amorphous SiO2 after drying, with 1.4 free OH/nm² and exposed, strained Si centers, surface Si atom (bonded to H and 3 O; 1.4 Å below the adsorbate-free surface's top heavy atom) beside reacted SiHMe3 (split into C3H9Si (on O) and H (on Si)), coverage 0.69 per nm² by PBEsol ΔSCF on r²SCAN+rVV10 geometries (remark: its lab check passed, but had no case like this; one small patch, and a learned potential made the glass; the surface is metastable, as it has a lower form; other products may be lower) => Si 2p3/2 BE (vs. E_vac of the adsorbate-free surface, one-point calibration to experiment) 108.34 eV, Si 2p3/2 binding energy shift relative to the substrate peak -0.23 eV
clean (100) surface of silicon with p(2×2) ordering of buckled dimers, surface Si atom (bonded to H and 3 Si; 0.2 Å below the adsorbate-free surface's top heavy atom) beside reacted HCOOH (split into CHO2 (on Si) and H (on Si)), coverage 0.85 per nm² by r²SCAN ΔSCF on r²SCAN+rVV10 geometries (remark: other products may be lower) => Si 2p3/2 BE (vs. E_vac of the adsorbate-free surface, one-point calibration to experiment) 104.57 eV, Si 2p3/2 binding energy shift relative to the substrate peak 0.32 eV, initial-state contribution to the substrate-referenced silicon 2p3/2 binding-energy shift 0.07 eV, screening component of the substrate-referenced silicon 2p3/2 binding-energy shift 0.25 eV